## bare Ir(111), C atom (in C6H5CoO; bonded to H, 2 C and Co; one of 5 alike) of the adsorbed product of the step CoCp(CO)2 → Co(C5H5)(CO)* + CO*, coverage 0.98 per nm²
PBEsol ΔSCF on r2SCAN+rVV10 geometries results
remark: not checked against measurements; the product may have lower forms
core-level C 1s binding-energy shift (relative to C bonded to H, 2 C and Co in gaseous CoCp(CO)2, after adding the adsorbate-free surface's work function): -1.11 eV

## YCl⁻ + Cl dissociation channel of electron attachment to an isolated YCl2 molecule
PBE0-D3(BJ)//ωB97X-D3(BJ) results
remark: not checked against measurements
thermochemical threshold energy at 0 K: 4.34 eV

## α-cristobalite SiO2(101) with 4.9 single silanols per nm², S atom (in C12H15HfS; bonded to H and Hf; accepting 2 H bonds from O) of the adsorbed product of the step O-Hf(MeCp)2(OMe)* + H2S → O-Hf(MeCp)2(SH)* + MeOH (earlier: Hf(MeCp)2Me(OMe) binds at O-H and loses Me as CH4), coverage 0.61 per nm²
r2SCAN ΔSCF on r2SCAN+rVV10 geometries results
remark: not checked against measurements; the product may have lower forms
core-level S 2p3/2 binding-energy shift (relative to S bonded to 2 H in gaseous H2S): -2.33 eV
initial-state part of the S 2p3/2 shift (relative to S bonded to 2 H in gaseous H2S): -0.25 eV
final-state (screening) part of the S 2p3/2 shift (relative to S bonded to 2 H in gaseous H2S): -2.08 eV

## bare C54-TiSi2(001) slab, reaction BuSH → C4H9S* + H* (by C-H scission; BuSH = butanethiol), cell footprint 1.57 nm²
rev-vdW-DF2//r2SCAN+rVV10 results
remark: r2SCAN+rVV10 missed its lab check on barriers; other bonds change too; the slab has a lower form
activation barrier (from the adsorbed state): 1.02 eV
transition-state energy (relative to the separated reactants): -0.36 eV

## rutile-phase TiO2 containing 2 Sc in place of Ti and 1 vacant O site per 16 formula units, most stable ordering identified (P1), optimized at zero stress, undistorted rutile axes labeled so that a ≤ b
GGA-PBEsol results
remark: not checked against measurements; the rutile cell can't hold a distortion that may lower it; the cell is polar, so this may be a frozen ferroelectric's response; undoped rutile TiO2 comes out much too soft; includes local shifts around the defects
ionic polarization from formal charges: 9.7 μC/cm²

## organosilicate glass (SiCOH) with one methyl group to three Si (modelled as Si30C10O55H30), reaction Si-CH3 + H2 → Si-H + CH4 of one molecule with one Si-CH3 bond, at one 1.83 Å bond picked for a low product, with the attacked Si bonded to 3 O and 1 C, and the leaving C to 3 H and 1 Si at angles of 110°, 111° and 112° to the bond
PBE0-D3(BJ) on r2SCAN+rVV10 geometries results
remark: not checked against measurements; the glass is a bond-switching model
energy of the molecule beside the bond before it reacts (relative to the free gas and the empty glass): 0.20 eV

## gas-phase ion-pair dissociation e⁻ + PbI4 → PbI3⁺ (rearranged) + I⁻ + e⁻
CCSD(T)//ωB97X-D3(BJ) results
remark: not checked against measurements
thermochemical threshold energy at 0 K: 6.29 eV

## anatase-type TiO2 with O-site co-doping by 1 N and 1 F per 8 formula units, lowest arrangement found, stress-free, space group Cmm2, the ideal anatase cell's axes a ≤ b
LDA results
remark: not checked against measurements; includes local shifts around the defects
mean polar displacement of Ti along a: 0.000 Å
mean polar displacement of Ti along b: 0.000 Å
mean polar displacement of Ti along c: 0.021 Å
ionic polarization from formal charges: 3.8 μC/cm²

## AlI* and CH3CH(CH2)CH3* formation from Al(CH3CH(CH2)CH3)I* on the Al3Sc(111) surface terminated by aluminum and scandium
rev-vdW-DF2 results
remark: this method puts whole depositions too far uphill
reaction energy (each species adsorbed separately): 0.46 eV

## free-standing Hf0.5Zr0.5O2 slab (parent phase: polar orthorhombic Pca21, orientation: (001), cation layers: 6), clean slab, polar axis along c, alternating Hf/Zr layers, in-plane lattice constants optimized, areas and face polarity labels taken from the as-cut slab
r2SCAN+rVV10 results
remark: not checked against measurements; the film left that phase as it relaxed, and what it became depends on the search
mean cation Bader charge in cation layer 1 (counted from the polarization's positive face): 2.61 e
mean cation Bader charge in cation layer 2 (counted from the polarization's positive face): 2.64 e
mean cation Bader charge in cation layer 3 (counted from the polarization's positive face): 2.65 e
mean cation Bader charge in cation layer 4 (counted from the polarization's positive face): 2.65 e
mean cation Bader charge in cation layer 5 (counted from the polarization's positive face): 2.64 e
mean cation Bader charge in cation layer 6 (counted from the polarization's positive face): 2.61 e

## a-InGaZnO (In:Ga:Zn = 2:2:1), O atom (bonded to 2 In and 1 Ga; to 3 In and 1 Ga without the defect; 3.89 Å from the defect) at interstitial H (charge +1; as a hydroxyl; nearest metals In at 2.5 Å, In at 2.7 Å, In at 2.7 Å, In at 2.7 Å and Zn at 2.7 Å)
r²SCAN results
remark: such values missed their lab check; a learned potential made the glass; includes a lasting rearrangement of the glass
quadrupole coupling C_Q of ¹⁷O: 4.37 MHz
field-gradient asymmetry η: 0.64

## dissociative ionization of gas-phase TiOI2 by electron impact to give TiI2⁺ + O + 2e⁻
ωB97M-V//ωB97X-D3(BJ) results
remark: not checked against measurements; unsure, as CCSD(T) disagrees
thermochemical threshold energy at 0 K: 14.19 eV

## aqueous equilibrium [Ru(H2O)6]³⁺ + C10H12N2O8⁴⁻ ⇌ [Ru(C10H12N2O8)(H2O)]⁻ + 5 H2O, ligand, in any protonation state: ethylenediaminetetraacetate
ωB97M-V/C-PCM//B3LYP-D4 with no outer waters results
remark: the same calculation in ωB97M-V/SMD missed its lab check
log10 of the binding constant at 25 °C: 99.8

## Ta(NMe2)5 adsorbed on fluorinated monoclinic HfO2(001), with 7.6 bridging F per nm², coverage 0.95 per nm², intact
r2SCAN+rVV10 results
remark: one of several forms of this termination; the surface is metastable, as it has a lower form
net Bader charge on the adsorbate: 0.18 e
vacuum level shift on adsorption: -1.30 eV

## gas-phase reaction PtF6 → PtF5 + F
a collision-limit estimate on ωB97M(2)//PBE0-D3(BJ) with Lindemann falloff results
remark: not checked against measurements; spin-orbit coupling is treated only roughly
log10 of an upper bound on the rate constant in s⁻¹ (300 °C, in 100 Pa of N2): -1.3

## InGaZnO4 with an amorphous structure, O atom (bonded to 1 In, 1 Ga and 1 Zn; 3.51 Å from the defect) at an O vacancy holding one H (charge -1; as H on metal; the missing O was bonded to 3 In; nearest metals In at 1.9 Å, In at 2.0 Å, In at 2.2 Å, Zn at 3.0 Å and In at 3.1 Å)
LAK on r2SCAN geometries results
remark: such values missed their lab check; a learned potential made the glass; it may ionize in a larger cell; metals trap two of the electrons, and in HSE06 such forms are almost never as stable as charge +1
quadrupole coupling C_Q of ¹⁷O: 4.17 MHz

## reaction Al(C2H5)3* → Al(C2H5)2* + C2H5* on Al/Ni-terminated NiAl(110) precovered with 3.2 C2H5 per nm², 0.94 nm² of surface per periodic cell
rev-vdW-DF2 results
remark: this method missed its lab check on clean surfaces' barriers; the saddle has no imaginary mode on a rigid slab
activation barrier from the adsorbed reactant: 0.15 eV
energy of the transition state relative to the gas-phase reactant: -0.85 eV
energy of the transition state less that on the clean surface, both relative to the gas: 0.13 eV

## the Al-terminated θ-CuAl2(110) / 8.2 B atoms per nm² / Al2-terminated θ-CuAl2(110) junction, listed from the bottom up, close-packed rows parallel
GGA-PBEsol results
remark: the same calculation in r2SCAN missed its lab check; an idealized interface; the parted faces rebuild; a lower structure may exist
work of separation (at the weakest cut): 2.49 J/m²

## p(2×2) asymmetric-dimer reconstruction of bare Si(100), etch step (*Si)2(*SiI)SiI → the surface without it + SiI2(g) (SiI2 leaving, with its neighbour's I; once the site has reacted with 1 I2), simulation cell with a 1.18 nm² cross-section parallel to the surface
r2SCAN+rVV10 results
remark: not checked against measurements; for the first to leave a perfect terrace; it's only for a move to another site
reaction energy (to the adsorbed products, before desorption): 2.78 eV

## zinc-blende aluminum phosphide, F_P defect, q = +2, F relaxed off-site, no electron–phonon scattering, defect density 1e20 cm⁻³
r2SCAN + T-matrix and Boltzmann transport results
remark: this method missed its lab check on dopants that give free carriers
lattice thermal conductivity at 300 K (with only the defect's mass change): 97.8 W/(m K)

## a-InGaZnO (In:Ga:Zn = 1:3:2), In atom (neighbours O at 2.07, 2.12, 2.14, 2.19 and 2.33 Å; nearest metal Ga at 3.00 Å; 2.27 Å from the defect) at an O vacancy (charge +1; the missing O was bonded to 2 In and 2 Zn; nearest metals In at 1.9 Å, In at 2.3 Å, Zn at 2.3 Å, Zn at 2.4 Å and Zn at 3.4 Å)
r²SCAN results
remark: a learned potential made the glass; this form is never the stable one in HSE06
net s spin on the atom (in its PAW sphere): 0.008 electrons
net p spin on the atom (in its PAW sphere): -0.001 electrons
net d spin on the atom (in its PAW sphere): 0.001 electrons

## gas-phase dissociative electron attachment e⁻ + Cu(thd) → Cu + thd⁻, thd: 2,2,6,6-tetramethyl-3,5-heptanedionato
r2SCAN-D4//ωB97X-D3(BJ) results
remark: not checked against measurements
thermochemical threshold energy at 0 K: 0.70 eV

## cluster of 4 In atoms on Ru(0001) precovered with 0.25 ML of O at hcp sites in a (2×2) pattern, lowest-energy isomer identified, without surface reaction
r2SCAN+rVV10 results
remark: this method missed its lab check; the slab's magnetism may be an artefact
binding energy per atom against isolated adatoms (positive if bound): 0.09 eV
energy to detach one atom as an isolated adatom: 0.04 eV
binding energy per atom against free atoms (positive if bound): 3.23 eV
energy to split into adsorbed clusters of 2 and 2 atoms: 0.03 eV

## Mn substituting for Al at the Σ3 (112)[1-10] symmetric tilt grain boundary in CsCl-type RhAl, most stable site, one solute atom per 0.87 nm²
r²SCAN results
shortest Mn-Al distance from the solute: 2.60 Å
shortest Mn-Rh distance from the solute: 2.62 Å
Bader charge of the Mn solute: 0.72 e
Hirshfeld magnetic moment of the Mn solute: 3.90 μB
Voronoi volume of the Mn solute: 14.2 Å³